First-principles data

| Compound | Symmetry | Case | Functional | Result |
|---|---|---|---|---|
| RuSrP | P4/nmm, No. 129 | - | SevenNet-0 (machine-learned potential) | lowest optical phonon frequency at Γ (imaginary shown as negative) 54.24 1/cm |
| Cs3FeBr5 | I4/mcm | Ga substituting for Fe, 1 in 4 | DFT (LDA) | cell spin magnetic moment 11.02 μB; largest local spin magnetic moment μ_spin 3.301 μB |
| Sn2BaCs2S4 | C2/m, No. 12 | - | PET-OMAD-S (machine-learned potential) | formation enthalpy -1.12 eV atom⁻¹ |
| InScN2 | C2/c, No. 15 | neutral lithium in an interstitial position (Li_i), 32-atom cell | WC | theoretical largest energy gap near the Fermi level 1.684 eV; theoretical HOMO-LUMO energy gap ΔEHL 0.000 eV |